{"formula": "α-cristobalite SiO₂(101) slab bearing 4.9 single silanols (≡Si-OH) per square nanometer of surface", "case": "band of the Si-O stretch of OH bonded to Si (2 modes per cell) at the reacting site after the step Hf-O-H* + InMe3 → Hf-O-InMe2* + CH4 (earlier: HfCl4 binds at O-H and loses Cl as HCl, then H2O replaces the grafted group's Cl with OH, releasing HCl (three times)), 1.6 nm² supercell", "xc": "r2SCAN+rVV10", "remark": "such values missed their lab check in r2SCAN+rVV10; the product may have lower forms", "harmonic frequency ω of the band's lowest-frequency mode [1/cm]": 945, "harmonic wave number of the uppermost mode in the band [1/cm]": 966, "vibrational wavenumber (harmonic, probing field normal to the surface) [1/cm]": 958, "harmonic IR band position for light polarized parallel to the surface [1/cm]": 951}
{"formula": "aminated monoclinic HfO₂(001) (bridging NH₂: 3.8 nm⁻², bridging OH: 3.8 nm⁻²)", "case": "Hf atom (bonded to 4 Cl, and to O and N of the surface) of intact adsorbed HfCl4, surface concentration Γ = 0.95 nm⁻²", "xc": "PBEsol ΔSCF on r2SCAN+rVV10 geometries", "remark": "its lab check passed, but had no case like this; the surface is metastable, as it has a lower form; less sure for a transition metal in a compound", "E_B(Hf 4f7/2) − E_B(substrate Hf 4f7/2) [eV]": 0.76}